## Se(NH2)⁻ + H dissociation channel of electron attachment to an isolated SeH(NH2) molecule
PBE0-D3(BJ)//ωB97X-D3(BJ) results
remark: not checked against measurements
thermochemical threshold energy at 0 K: 1.45 eV

## a-HfO2/a-InGa3Zn2O8 interface with a nearby oxygen vacancy, 1.0 Å into the amorphous HfO2 from interface 1, total charge +1, reaction: H in the O vacancy → the vacancy + H on a nearby anion
r2SCAN + harmonic transition-state theory results
remark: one path at one site in one model; only H's modes are counted; no tunnelling; not checked against measurements
kinetic isotope effect on the forward rate, hydrogen over deuterium (at 125 °C): 1.8
kinetic isotope effect on the forward rate, hydrogen over deuterium (at 400 °C): 1.6

## bare Mo(110), surface Mo atom (bonded to H and 10 Mo, and to C of the adsorbate; level with the adsorbate-free surface's top heavy atom) beside reacted SiMe3(NMe2) (split into C4H12NSi (on Mo) and CH3 (on Mo)), coverage 0.89 per nm²
PBEsol ΔSCF on r2SCAN+rVV10 geometries results
remark: its lab check passed, but had no case like this; other products may be lower
core-level Mo 3d5/2 binding energy (from the Fermi level, calibrated to one measured line): 227.76 eV
core-level Mo 3d5/2 binding-energy shift (relative to the substrate's own line): -0.14 eV

## amorphous InGaZnO4 of low density (5.24 g/cm³), In atom (bonded to 6 O; 2.88 Å from the defect) at interstitial H (charge -1; as a hydroxyl; nearest metals Ga at 2.4 Å, Zn at 2.8 Å, In at 2.9 Å, Ga at 3.0 Å and Ga at 3.2 Å)
LAK on r2SCAN geometries results
remark: such values missed their lab check, which had only other elements; a learned potential made the glass; it may ionize in a larger cell; metals trap two of the electrons, and in HSE06 such forms are almost never as stable as charge +1; includes a lasting rearrangement of the glass
quadrupole coupling C_Q of ¹¹⁵In: 244 MHz

## loss of CO⁺ from gaseous Ru(CO)3(OH2)⁺ to leave neutral Ru(CO)2(OH2)
ωB97M-V//ωB97X-D3(BJ) results
remark: not checked against measurements
dissociation energy at 0 K: 9.07 eV

## reaction NH3* → NH2* + H* on Ru(0001) precovered with 1.3 chd per nm², 1.59 nm² cell, chd: 1,3-cyclohexadiene
harmonic transition-state theory on optB88-vdW//rev-vdW-DF2 results
remark: the same calculation in rev-vdW-DF2 missed its lab check on clean surfaces' barriers; the search may have missed a lower arrangement of the layer; any barrier to entering the layer is left out
log10 of the reaction probability per collision from the gas (300 °C, if the layer doesn't block it): -3.4

## N_O in amorphous In-Zn oxide (In:Zn = 1:2), 4-fold O site, pre-defect distances 2.02/2.04 Å to Zn and 2.09/2.16 Å to In
r²SCAN results
remark: a learned potential made the glass; not checked against measurements, and a related check on crystals missed; a single hole may be bound too weakly; one site in one model
transition level below conduction band (+1/0): 0.31 eV
transition level above valence band (+1/0): 0.65 eV

## free-standing (001) slab of polar orthorhombic (Pca21) ZrO2 with 6 cation layers, polarization along c, per 27 Å² cell: 2 H2O on each side, 1 H⁺ removed from the positive side and added to the negative side
r2SCAN+rVV10 results
remark: not checked against measurements
mean cation Bader charge in cation layer 1 (counted from the polarization's positive face): 2.69 e
mean cation Bader charge in cation layer 2 (counted from the polarization's positive face): 2.68 e
mean cation Bader charge in cation layer 3 (counted from the polarization's positive face): 2.68 e
mean cation Bader charge in cation layer 4 (counted from the polarization's positive face): 2.68 e
mean cation Bader charge in cation layer 5 (counted from the polarization's positive face): 2.68 e
mean cation Bader charge in cation layer 6 (counted from the polarization's positive face): 2.69 e

## amorphous phase of In-Ga-Zn-O with 2:1:2 cation stoichiometry, O atom (bonded to 1 In, 1 Ga and 2 Zn; to 1 In, 1 Ga and 3 Zn without the defect; 3.41 Å from the defect) at an O vacancy (charge +2; the missing O was bonded to 1 In and 2 Ga; nearest metals Ga at 2.6 Å, In at 2.7 Å, Ga at 2.8 Å, Zn at 3.3 Å and Ga at 3.3 Å)
r²SCAN results
remark: such values missed their lab check; a learned potential made the glass
quadrupole coupling C_Q of ¹⁷O: 2.47 MHz
field-gradient asymmetry η: 0.51

## Ir(111) with 1.0 F per nm² on its terrace, etch step *IrF2 + *F → IrF3(g) (the Ir is an adatom, and takes F from the terrace), 1.02 nm² cell
rev-vdW-DF2//r2SCAN+rVV10 results
remark: not checked against measurements; a higher saddle may lie on the way; a structure isn't fully relaxed; the open-shell product is less sure; the saddle may be that of another motion
overall barrier (largest rise from any state to a later one, desorption included): 4.01 eV

## CH3CH2CH2CH adsorbate on Rh(111)
rev-vdW-DF2 results
remark: this method missed its lab check; some starts fell apart, so it may be short-lived
formation energy (against CH4(g) and H2(g)): 2.19 eV

## α-cristobalite SiO2 (101) with silanol number αOH = 4.9 nm⁻² (single silanols), C atom (in a molecule with no bond to the surface; bonded to H, O and C) of intact adsorbed butanal, coverage = 0.61/nm2
r2SCAN ΔSCF on r2SCAN+rVV10 geometries results
remark: not checked against measurements; at best metastable, as a reacted form is lower; less sure, as electrons probably drifted into a level that the hole pulls down
core-level C 1s binding-energy shift (relative to C bonded to H, O and C in gaseous butanal): 0.31 eV
final-state (screening) part of the C 1s shift (relative to C bonded to H, O and C in gaseous butanal): -0.96 eV

## amorphous HfO2 with 6.7 OH per nm², tetrakis(tert-butoxo)hafnium adsorbed on a full inhibitor layer of ethanol (bound by EtOH + OH* → C2H5O* + H2O; 5.9 per nm²), 1.19 nm² cell
r2SCAN+rVV10 results
remark: not checked against measurements; crowded by its periodic images; one patch of a glass that a learned potential made
molecular adsorption energy (negative if bound): -0.98 eV

## HfO2:C (3.12 cat%) in the monoclinic P21/c phase, zero external stress, random alloy modelled by one Hf31CO64 SQS
r2SCAN+rVV10 results
remark: not checked against measurements
shortest edge of the pseudocubic cell: 5.110 Å
middle edge of the pseudocubic cell: 5.162 Å
longest edge of the pseudocubic cell: 5.280 Å

## gas-phase reaction Se(NMe2)2 → SeH(NMe2) + MeN=CH2
r2SCAN-D4//PBE0-D3(BJ) results
remark: not checked against measurements
reaction enthalpy at 298 K: 58.2 kJ/mol

## gaseous AsCl2(OtBu), name: (tert-butoxy)dichloroarsine
PBE0-D3(BJ)//ωB97X-D3(BJ) results
remark: not checked against measurements; the ion is at best metastable
adiabatic ionization energy: 9.37 eV